{"compound": "TlLi2Cl3(010)", "space_group": "Immm", "system": "5.1 Å thin film", "method": "mBEEF", "conduction band minimum below the vacuum level [eV]": 2.5}